Crystal & Symmetry & Case & experimental value & Functional & Remark & Result \\
\hline
1T-tin diselenide & - & under uniaxial strain of +2.25% in the [1-100] direction & unstrained SnSe2 (CdI2 type (C6), P-3m1): band gap = 1.0 eV (indirect) & HSE12 & - & calculated E_gap 1.41 eV \\
ordered Mg0.5Hg0.5Te & Pmn2_1 & - & - & PBEsol & - & frequency of the lowest Γ-point optical mode (negative values denote imaginary frequencies) 18.40 1/cm; κl,avg (300 K) 1.260 W/m-K; Tr(κL)/3 at 300 K with zero isotopic mass variance 1.266 W/m-K \\
Ca6Mg2Cu3Ag & I4mm & - & - & BEEF-vdW & - & heat of formation -0.13 eV atom⁻¹ \\
Ca2CdSO6 & R-3 & - & - & PET-OMat-S (machine-learned potential) & without LO-TO splitting & maximum zone-center phonon frequency (no LO-TO splitting) 709 1/cm \\